According to DFT (r2SCAN), Th$_{2}$WSiN$_{6}$ in R-3 has a volume of 12 Å³ per atom. At the r2SCAN+rVV10 level, InSn3Sb in Imm2 shows a bulk modulus of 45 GPa. According to DFT (r2SCAN), ZrGe$_{3}$ in I4/mmm has a density of 6.62 g/cm³, an energy above competing phases of 265 meV/atom, a cohesive energy of 4.54 eV/atom and a states at Fermi level of 0.40 per eV per atom. According to DFT (r2SCAN), the AuCd(100) surface in P2$_{1}$3 has a surface energy of 0.6 J/m². According to DFT (r2SCAN), SrAuSnF$_{7}$ in Ima2 has a calculated least direct gap of 1.22 eV. At the PBEsol+DMFT at 600 K, paramagnetic level, NaBaV2O5 in P4/mmm (double counting: following, bands: pbesol, kelvin: 600) shows a paramagnet's gap by DMFT of 0.0 eV, a mass enhancement by DMFT of 2.18, an electronic heat capacity coefficient γ by DMFT, per formula unit of 28.9 mJ/(mol K²), a paramagnet's largest lasting local moment along one axis by DMFT of 0.91 μB and a largest instantaneous local moment along one axis by DMFT of 1.77 μB. According to DFT (r2SCAN), GdIn3O6 in Ia-3 (remark: the magnetic order is undecided) has a net magnetic moment of 0.7 μB per atom. At the DFT (r2SCAN) level, Mg$_{2}$Ga$_{2}$O$_{5}$ in Imma (no spin) shows a density of 4.88 g/cm³ and a cohesive energy of 5.07 eV/atom. At the DFT (r2SCAN) level, Rb2GeIr3O12 in R-3m shows a density of 6.71 g/cm³, an energy above competing phases of 51 meV/atom, a cohesive energy of 4.49 eV/atom and a states at Fermi level of 0.28 per eV per atom. At the DFT (r2SCAN) level, Mg$_{3}$TaO$_{5}$ in I-4m2 shows a net magnetic moment of 0.0 μB per atom. According to DFT (r2SCAN), CoNiB in P4/mbm has a shear modulus of 123.9 GPa and a Young's modulus of 323 GPa. At the r2SCAN+U level, Ni$_{2}$PdO$_{4}$ in Cmmm shows a density of 6.40 g/cm³ and an energy above competing phases of 13 meV/atom.